Computed values

monoclinic ordered InTe0.25Se0.25S0.5 [Pm], 2D sheet, 1-layer | r2SCAN+D3(BJ) | average nearest-neighbor distance: 2.613 Å | thickness excluding van der Waals radii: 5.435 Å | a-axis length: 4.019 Å | unit-cell edge length b: 6.935 Å
SiS2, 2D sheet | DFT (PBEsol) | a-axis length: 3.344 Å | thickness excluding van der Waals radii: 2.706 Å
monoclinic NaYSeS [Cm] | DFT (PBEsol) (remark: doubtful) | CBM effective mass: 0.51 m0
orthorhombic Ti2NbAl5 [Pmm2], neutral missing Al atom (V_Al) (site 5 of 5), biaxially strained by -3% in the (100) plane (tetragonal {100}), cell of 32 atoms | DFT (PBE) | DOS within ~0.4 eV of E_F: 0.619 states/eV per atom
tetragonal ordered Ba0.5Ca0.5FCl [P4mm], Se replacing F (Se_F), substitution level 1/8 | HSE06@PBE | calculated largest energy gap near the Fermi level: 2.897 eV | calculated occupied-unoccupied gap: 1.670 eV | cell spin magnetic moment: 1 Bohr magnetons | largest atomic spin magnetic moment: 0.309 Bohr magnetons
monoclinic Hf2TiCo3Ge2Si [Pm] | MACE-MPA-0 (machine-learned potential) | bulk elastic modulus: 174 GPa
orthorhombic ordered TiSi0.5Ge0.5 [Pmmm], As replacing Ge (As_Ge), substitution level 1/8 | DFT (PBEsol) | DOS within ~0.4 eV of E_F: 0.638 states/eV per atom
cubic LiGa3 [Pm-3m], Zr replacing Li (Zr_Li), substitution level 1/8 | r2SCAN meta-GGA | ΔE_sub: -1.1 eV
(11-20)-oriented trigonal ordered In0.5Ga0.5P surface [P3m1], 4.0 Å thick film | HSE06 hybrid DFT | CBM depth below vacuum: 3.5 eV
rhombohedral Sn4As3 [R-3m], P replacing As (P_As) (site 2 of 2), doped with 8.33% phosphorus | DFT (PBEsol) | DOS within ~0.4 eV of E_F: 0.351 states/eV per atom
monoclinic Ag9In2Sn [P2/m] | DFT (PBE) | DOS within ~0.4 eV of E_F: 0.284 states/eV per atom
Cu2Ag2SO [Cmm2] | r2SCAN meta-GGA | CBM effective mass: 0.64 m0